Calculated properties

## aqueous conversion of [Bi(C2H7O7P2)(H2O)7]²⁺ (dodecahedral, singlet, ligand bound by 1 phosphoryl O, protonated at alcohol O and phosphoryl O ×3) to [Bi(C2H7O7P2)(H2O)6]²⁺ (square antiprismatic, singlet, ligand bound by 2 phosphoryl O, protonated at alcohol O and phosphoryl O ×3), balanced by liquid water; ligand, in any protonation state: 1-hydroxyethane-1,1-diphosphonate
LC-ωPBE-D3(BJ)/SMD//B3LYP-D4 with no outer waters results
remark: not checked against measurements
ΔG° at 25 °C: -12.8 kJ mol⁻¹

## SiH2I2 adsorbed on bare GaN(10-10), coverage 1.01 per nm², reacted: split into SiH2I (on Ga and N) and I (on Ga), 1 I-Si bond opened
RPBE-D3//r2SCAN+rVV10 results
remark: not checked against measurements; other products may be lower
E_ads for reactive adsorption from the gas phase (negative if exothermic): -3.27 eV